## ScGaAl₄N₆ in P3m1, P(N) (site 2 of 6), substituted fraction x = 1/24
PBEsol results
calculated largest spacing between adjacent energy levels near the Fermi level: 1.999 eV
calculated energy separation between the highest filled and lowest empty states: 1.999 eV

## Pb₈S₄Se₃Te in P1̄, Se(S)⁰ (site 2 of 2), 32-atom simulation cell
GW (G0W0 from r2SCAN) results
calculated largest spacing between adjacent energy levels near the Fermi level: 0.756 eV
calculated energy separation between the highest filled and lowest empty states: 0.756 eV

## Ga₄Al₄TeSe₇ in P3m1
B3LYP results
calculated largest spacing between adjacent energy levels near the Fermi level: 1.923 eV
calculated energy separation between the highest filled and lowest empty states: 1.923 eV

## Cd3HgS2Te2 in R3m, I substituting for S (next to 4 Cd), 1 in 8
HSE06 results
calculated largest spacing between adjacent energy levels near the Fermi level: 0.425 eV
calculated energy separation between the highest filled and lowest empty states: 0.000 eV